Simulation summary

1. rutile SnO2 [P42/mnm], Co on Sn's site, charge 0, spin 1/2, about D2h symmetry, nucleus: Co with 6 O at 1.91 to 1.93 Å, part of the defect and with the most spin: DD-PBE0 on HSE06 geometries (remark: transition-metal guests' couplings missed their lab check; the orbital term is left out, and may be large) ⁵⁹Co Fermi contact coupling constant -115 MHz, axial hyperfine interaction constant b for Co-59 (A∥ = a + 2b) -137 MHz
2. zinc-blende SiGe [F-43m], Co on Si's site, an ordered alloy, charge -1, spin 1, about Cs symmetry, nucleus: Co with 4 Ge at 2.36 to 2.41 Å, part of the defect and with the most spin: r2SCAN on HSE06 geometries (remark: transition-metal guests' couplings missed their lab check; the orbital term is left out, and may be large; in a test radical the isotropic part was over 25% off the all-electron value) ⁵⁹Co Fermi contact coupling constant -37.8 MHz, axial hyperfine interaction constant b for Co-59 (A∥ = a + 2b) -28.0 MHz
3. rutile TiO2 [P42/mnm], Co on Ti's site, charge +2, spin 3/2, about Cs symmetry, nucleus: Co with 6 O at 1.81 to 1.91 Å, part of the defect, 1.83 Å from the atom with the most spin: PBEsol on HSE06 geometries (remark: transition-metal guests' couplings missed their lab check; a lower, rearranged state exists; the orbital term is left out, and may be large) ⁵⁹Co Fermi contact coupling constant -66.6 MHz, axial hyperfine interaction constant b for Co-59 (A∥ = a + 2b) -19.9 MHz
4. diamond cubic Si [Fd-3m], Ga on Si's site next to interstitial Co, charge 0, spin 1, about C3v symmetry, nucleus: Co with 1 Ga at 2.43 Å and 9 Si at 2.45 to 2.76 Å, part of the defect and with the most spin: DD-PBE0 on HSE06 geometries (remark: transition-metal guests' couplings missed their lab check; the orbital term is left out, and may be large) ⁵⁹Co Fermi contact coupling constant -114 MHz, axial hyperfine interaction constant b for Co-59 (A∥ = a + 2b) 11.5 MHz
5. B1 magnesium oxide, Co incorporated on the Mg sublattice (Co_Mg), charge +2, spin 1/2, about D3d symmetry, nucleus: Co with 6 O at 1.92 Å, part of the defect and with the most spin: r2SCAN on HSE06 geometries (remark: transition-metal guests' couplings missed their lab check; the orbital term is left out, and may be large; in a test radical the isotropic part was over 25% off the all-electron value) ⁵⁹Co Fermi contact coupling constant -98.1 MHz, axial hyperfine interaction constant b for Co-59 (A∥ = a + 2b) 104 MHz
6. diamond-cubic germanium, substitutional Co (Co_Ge), at the measured lattice, charge -2, spin 3/2, about Td symmetry, nucleus: Co with 4 Ge at 2.35 to 2.36 Å, part of the defect and with the most spin: PBEsol on HSE06 geometries (remark: transition-metal guests' couplings missed their lab check; the orbital term is left out, and may be large) ⁵⁹Co Fermi contact coupling constant -29.2 MHz, axial hyperfine interaction constant b for Co-59 (A∥ = a + 2b) 0.00 MHz
7. β-silicon carbide, Co incorporated on the Si sublattice (Co_Si), 3C polytype, charge -2, spin 3/2, about Td symmetry, nucleus: Co with 4 C at 2.02 Å, part of the defect and with the most spin: r2SCAN on HSE06 geometries (remark: transition-metal guests' couplings missed their lab check; the orbital term is left out, and may be large; in a test radical the isotropic part was over 25% off the all-electron value) ⁵⁹Co Fermi contact coupling constant -55.4 MHz, axial hyperfine interaction constant b for Co-59 (A∥ = a + 2b) 0.00 MHz